Simulation summary

CsClF (I4/mmm) | r2SCAN | mean electron mass 2.48 m_e
Be5Fe (F-43m), spins alternating (001) planes | PBEsol+SOC | net moment 0.00 μB/atom
Fe6Cu3PdMn2 (P4/mmm) | PBEsol (remark: doubtful) | energy of formation 0.11 eV/atom
In2Al3P4Sb (Imm2) | MS1 | computed smallest direct gap 1.474 eV
V7Ir (I4/mmm) | HSE06 | energy of formation -0.35 eV/atom
Sc2Au2Ag3 (C2/m) | PET-MAD-S 1.6 (machine-learned potential) (remark: without LO-TO splitting) | top optical phonon 225 cm-1
Nb4TaC4 (I4/m) | revTPSS (remark: doubtful: it includes the strain energy of another functional's geometry) | energy of formation -0.72 eV/atom
Ta3Rh (Cmcm) | PBEsol | elastic Debye temperature 300.1 K
SrBiFeSnO6 (R3) | HSE06 (remark: not the ground state) | elastic constant C44 70.67 GPa | largest spin moment on one atom 4.190 μB | Poisson's ratio (Hill average) 0.288 | longitudinal speed of sound in a polycrystal 5.647 km/s | transverse speed of sound in a polycrystal 3.083 km/s | elastic Debye temperature 436.8 K
ScBi2FeO6 (R-3) | vdW-DF-C09 | net moment 0.49 μB/atom
C23H11F5O2S2 (P-1) | LDA | computed band gap 1.58 eV
CsMnFeCl6 (P312) | HSE12s (remark: not the ground state) | largest spin moment on one atom 4.659 μB
WCu3 (P4/mmm) | LDA | density of states within about 0.2 eV of the Fermi level 0.531 states/eV per atom | mean Fermi velocity 5.185 10⁵ m/s
RuAg2Cu3 (P3m1) | PBEsol | volume 13.6 Å³/atom
ScInGa2S6 (Imm2) | PBEsol (remark: without LO-TO splitting) | top optical phonon 427 cm-1
HgRu2P (Cmcm) | PBEsol | energy of formation -0.20 eV/atom